First-principles data

compound & case & method & remark & result \\
\hline
substrate-free ZrO$_{2}$ film 6 cation layers thick, cut parallel to the ($\bar{1}$11) plane of the monoclinic P21/c crystal & bare, doped with 2 Lu for Zr and 1 O vacancy per 44 Å² cell, dopants in the middle layers & r²SCAN+rVV10 & not checked against measurements & Lu incorporation energy from bixbyite Lu$_{2}$O$_{3}$ with monoclinic ZrO$_{2}$ formed 0.737 eV per Lu; size of the change in the vacuum-level discontinuity caused by doping 0.04 eV \\
free-standing 6-cation-layer (0001) slab of hexagonal P-3m1 La$_{2}$O$_{3}$ & indexed on a 3.9 × 3.9 × 6.1 Å cell, 2×2 cell, bare, doped with 1 Lu for La per 53 Å² cell, dopants in the middle layers & r²SCAN+rVV10 & not checked against measurements & solution energy (taking up bixbyite Lu2O3 and giving off hexagonal La2O3) 0.713 eV per Lu; size of the change in the vacuum-level discontinuity caused by doping 0.23 eV \\